Calculated properties

Calculations on ZnCdMgSe3 (space group P3m1) with PBEsol yield a hole mass (harmonic mean over directions) of 0.281 m_e, a shear modulus (Hill average) of 17.91 GPa, a Young's modulus (Hill average) of 48.31 GPa, an elastic constant C11 of 81.79 GPa and an elastic constant C12 of 40.54 GPa.
With revTPSS, we obtain for SrNaAs (space group F-43m) (remark: doubtful) a hole mass (harmonic mean over directions) of 1.172 m_e.